DFT results

With r²SCAN, we obtain for Ag3 Co4 Ru1 in P1 (remark: doubtful: it relaxed to a cell whose proportions differ from the given one's by over 8%) a V/N of 14 Å^3/atom. Calculations on Sb at the Sn position in O6 Sn1 Sr4 in R-3c (on 1 of 4 sublattice sites) with HSE06 (remark: doubtful: the cell isn't fully relaxed) yield a theoretical maximum gap around the Fermi energy of 3.362 eV, a theoretical ε(lowest unoccupied) − ε(highest occupied) of 0.639 eV, a net spin magnetisation per cell of 1 μ_B and a largest local spin magnetic moment μ_spin of 0.196 μ_B. With PBEsol, we obtain for Ir1 O6 Ru2 in P-3m1 a V/N of 9 Å^3/atom. With r²SCAN+rVV10, we obtain for Ru substituting for Ti in 1T-TiS2 in P-3m1 (1 in 9) (remark: doubtful: the moment doesn't fit the electron count, so bands are partly filled on this k-mesh) a theoretical ε(lowest unoccupied) − ε(highest occupied) of 0.000 eV. Calculations on C3 Ge3 Si4 in Cm with r²SCAN yield a DOS near EF (about ±0.4 eV) of 0.091 states/eV per atom. With HSE06, we obtain for Ti at the Y position in In1 Ni1 Y1 in P31m (on 1 of 9 sublattice sites) a DOS near EF (about ±0.4 eV) of 0.508 states/eV per atom. With r²SCAN, we obtain for the (010) surface of Al3 La3 Si1 in Imm2 (film thickness 11.0 Å) a DOS near EF (about ±0.2 eV) of 0.768 states/eV per atom. Calculations on Bi at the Pb position (next to 4 S and 2 Se) in Pb3 S2 Se2 Sn1 in P-1 (on 1 of 12 sublattice sites) with MVS yield a theoretical ε(lowest unoccupied) − ε(highest occupied) of 0.000 eV. With PBEsol, we obtain for the (010) surface of Co3 Fe1 Pt1 in P2_1/m (film thickness 5.4 Å) a theoretical band gap Eg of 0.0 eV. With r²SCAN, we obtain for a (010) film of Nb5Ni (about 13 Å thick ({110} on the underlying cubic axes), with V for the outermost Nb) a work function φ of 4.4 eV. With HSE06, we obtain for the (100) surface of Ca2 Hf3 O8 in C2/m (film thickness 10.5 Å) a valence band maximum below the vacuum level of 5.1 eV. Calculations on the (11-20) surface of Al3 Cu1 Ti4 in R3m (film thickness 5.7 Å) with HSE06 (remark: doubtful: the cells may differ in a second way, such as a distortion that only some of them made, so their differences needn't come from the stated change) yield a work function φ of 3.6 eV. Calculations on the (101) surface of Mg2Pd in I4/mcm (4.2 Å film) with r²SCAN (remark: doubtful) yield a DOS near EF (about ±0.2 eV) of 0.428 states/eV per atom. With r²SCAN, we obtain for Au3 Sr1 in R-3m a V/N of 24 Å^3/atom. With PBEsol, we obtain for the (010) surface of Ni2 Pt1 in C2/m (film thickness 3.7 Å) a DOS near EF (about ±0.2 eV) of 1.667 states/eV per atom, a spin polarization near EF of -60.58 % and a largest local spin magnetic moment μ_spin of 0.891 μ_B. With PBEsol, we obtain for a neutral Mo vacancy (site 2 of 2) in ordered W0.5Mo0.5S1.5Se0.5 in Imm2 (24 atoms per supercell) a net spin magnetisation per cell of 0.000 μ_B and a largest local spin magnetic moment μ_spin of 0.000 μ_B. Calculations on a neutral vanadium vacancy (next to 8 V) in Ru1 V2 in P-3m1 (36 atoms per supercell) with PBEsol (remark: doubtful: the average over energy may be far from the value at the Fermi level itself, and can even change the other way) yield a DOS near EF (about ±0.4 eV) of 0.789 states/eV per atom. Calculations on a neutral Zn vacancy in ordered Cd0.5Zn0.5I2 in P-4m2 (24 atoms per supercell) with r²SCAN+D3(BJ) yield an average outward movement of the atoms coordinating the defect site of -0.139 angstrom and a largest displacement of a host atom of 0.823 angstrom. With r²SCAN, we obtain for a neutral Ir-on-Al antisite in Al3 Ir1 Ta2 in P6_3/mmc (vs. pure elements, 36 atoms/cell) a formation energy E_f of -0.2 eV. With PBEsol, we obtain for ordered Li2MnBr3.75Cl0.25 in Imm2 a largest local spin magnetic moment μ_spin of 4.475 μ_B. With rVV10, we obtain for Ta at the Nb position in Ir3 Nb1 Y2 in P6_3/mmc (on 1 of 6 sublattice sites) a DOS near EF (about ±0.4 eV) of 0.690 states/eV per atom. With PET-OMat-S (machine-learned potential), we obtain for Ir4CoAl5 in P4/mmm a formation energy per atom of -0.9 eV atom⁻¹. With HSE06, we obtain for the (10-10) surface of Pd2NiSb6 in P-31m (11.4 Å film) a theoretical band gap Eg of 0.0 eV. Calculations on Ga1 Ni1 Pt1 Rh1 in F-43m with PBEsol yield a largest local spin magnetic moment μ_spin of 0.587 μ_B. Calculations on the (11-20) surface of Ba1 F6 V2 in P-31m (film thickness 5.5 Å) with r²SCAN (remark: not the ground state) yield a largest local spin magnetic moment μ_spin of 2.287 μ_B. With r²SCAN, we obtain for the (110) surface of Ga1 Hf3 N1 in Cmcm (film thickness 12.7 Å) a DOS near EF (about ±0.2 eV) of 0.673 states/eV per atom. With LDA, we obtain for As at the Sb position in Ga2 S4 Sb1 in I4/m (on 1 of 4 sublattice sites) (remark: doubtful: the average over energy may be far from the value at the Fermi level itself, and can even change the other way) a DOS near EF (about ±0.4 eV) of 0.377 states/eV per atom. Calculations on the (11-20) surface of Co3 Rh2 Ru2 in R3m (film thickness 3.9 Å) with r²SCAN (remark: doubtful) yield a surface energy σ of 2.5 J m-2. With r²SCAN+rVV10, we obtain for As4 B5 Ga3 N4 in Cm (remark: doubtful) a DOS near EF (about ±0.4 eV) of 0.119 states/eV per atom. Calculations on the (010) surface of ordered Mg0.5Zn1.5Rh in P2_1/m (film thickness 4.0 Å) with AM05 yield a work function φ of 2.9 eV. With MVS, we obtain for HfRu2FeC in P2/m a DOS near EF (about ±0.4 eV) of 0.510 states/eV per atom. Calculations on the (110) surface of Cr1 Ir1 Ti1 Zn1 in F-43m (film thickness 4.3 Å) with PBEsol yield a DOS near EF (about ±0.2 eV) of 0.788 states/eV per atom, a spin polarization near EF of -12.55 % and a largest local spin magnetic moment μ_spin of 2.960 μ_B.